CCSD(T)//PBE0-D3(BJ) run on the gas-phase reaction MoHBr3 → MoBr2 + HBr (remark: not checked against measurements) finished: enthalpy of reaction at 298 K = 198.0 kJ/mol
CCSD(T)//PBE0-D3(BJ) run on gas-phase reaction NbH(NMe2)4 → Nb(NMe2)3 + HNMe2 (remark: not checked against measurements) finished: enthalpy of reaction at 298 K = 179.8 kJ/mol
ωB97M-V//PBE0-D3(BJ) run on gas-phase reaction SiBr2I2 → SiBr2I + I finished: enthalpy of reaction at 298 K = 273.7 kJ/mol
ωB97M(2)//PBE0-D3(BJ) run on gas-phase reaction CH3C(CH3)C(CH3)CH3 → dmbd + H2, dmbd: 2,3-dimethylbutadiene (remark: not checked against measurements) finished: enthalpy of reaction at 298 K = 116.4 kJ/mol
CCSD(T)//PBE0-D3(BJ) run on gas-phase reaction Si2H6 → SiH(SiH3) + H2 finished: enthalpy of reaction at 298 K = 233.0 kJ/mol
CCSD(T)//PBE0-D3(BJ) run on gas-phase reaction SiH3OH → SiHOH + H2 (remark: not checked against measurements) finished: enthalpy of reaction at 298 K = 184.7 kJ/mol
RPBE//PBE0-D3(BJ) run on gas-phase reaction CH3CCH → CH2CCH + H finished: enthalpy of reaction at 298 K = 347.2 kJ/mol
r2SCAN-D4//ωB97X-D3(BJ) run on the gas-phase reaction HfCpCl3 + cyclo[OSiH2OSiH2OSiH2] → Hf(OSiH2OSiH2OSiH2Cl)CpCl2, second reactant: a molecular model of a siloxane ring of three Si; surface modeled: silica (remark: not checked against measurements) finished: ΔH_rxn at 298 K = -16.3 kJ/mol
rev-vdW-DF2//PBE0-D3(BJ) run on gas-phase reaction Al(Me-amd)Cl2 → Al(CH3NC(CH3)NCH2)Cl2 + H, Me-amd: N,N'-dimethylacetamidinate (remark: not checked against measurements) finished: enthalpy of reaction at 298 K = 355.4 kJ/mol
ωB97M-V//PBE0-D3(BJ) run on gas-phase reaction Al(C2H5)2(CH3O) → Al(C2H5)2 + CH3O (remark: not checked against measurements) finished: enthalpy of reaction at 298 K = 487.3 kJ/mol
PW6B95-D3(BJ)//ωB97X-D3(BJ) run on gas-phase reaction Hf(N(CH3)2)4 + SiH3NHSiH3 → Hf(N(SiH3)2)(N(CH3)2)3 + HN(CH3)2, second reactant: a molecular model of an imide bridge; surface modeled: silicon nitride (remark: not checked against measurements) finished: ΔH_rxn at 298 K = -37.0 kJ/mol
PBE0-D3(BJ) run on gas-phase reaction MoHCp(CO)3 → MoH(CO)3 + Cp (remark: not checked against measurements) finished: enthalpy of reaction at 298 K = 483.9 kJ/mol, ΔrS(298 K, 1 bar) = 210 J/(mol K)
r2SCAN-D4//PBE0-D3(BJ) run on the gas-phase reaction GeEtCl3 → GeHCl3 + C2H4 (remark: not checked against measurements) finished: enthalpy of reaction at 298 K = 148.9 kJ/mol
ωB97M-V//ωB97X-D3(BJ) run on MoF4 + CH3F abstraction channel of the gas-phase MoF5 + CH3 reaction (remark: this method missed its lab check on transition metals' reaction enthalpies) finished: ΔH_rxn at 298 K = -84.2 kJ/mol, Gibbs free energy of reaction at 100 °C and 1 bar = -86.8 kJ/mol, Gibbs free energy of reaction at 200 °C and 1 bar = -86.8 kJ/mol, Gibbs free energy of reaction at 300 °C and 1 bar = -86.5 kJ/mol, Gibbs free energy of reaction at 400 °C and 1 bar = -85.8 kJ/mol
ωB97M-V//PBE0-D3(BJ) run on gas-phase reaction CH2CHCHO → CH2CHCO + H finished: enthalpy of reaction at 298 K = 368.1 kJ/mol
r2SCAN-D4//ωB97X-D3(BJ) run on vapor-phase conversion of RhF6 and BH3 into RhHF5 and BH2F by exchange of ligands (remark: not checked against measurements; a species has a lower, rearranged form) finished: ΔH_rxn at 298 K = -169.3 kJ/mol